According to r²SCAN+U, a neutral vacancy on the O sublattice in W2Bi7YTe2O24 (P1) has a change of the net moment by a vacancy of 0.00 μB. At the r²SCAN level, a neutral vacancy on the Y sublattice in Ag2Y7NaSi6As4 (R3m) shows a change of the net moment by a vacancy of 0.00 μB.